Calculated properties

| formula | system | method | remark | nearest Ru neighbour distance from the Ta solute [Å] | nearest Al neighbour distance from the Ta solute [Å] | atoms-in-molecules (AIM) charge of the Ta solute atom [e] | Voronoi atomic volume of segregated Ta [Å^3] |
|---|---|---|---|---|---|---|---|
| Ta on the Ru site at the coincidence interface between RuAl(110) and O-terminated α-quartz SiO2(0001) | most stable site, one solute atom per 1.26 nm², matched at 10:6 surface cells, rotated by 0°, SiO2 strained by 1.1% and -1% | r2SCAN meta-GGA | an idealized interface, with no sites tried inside the SiO2; the partner has distorted; may not be fully relaxed; the host has moments that may be an artifact; the interface was relaxed in a higher electronic state | 2.48 | 2.95 | 1.38 | 15.0 |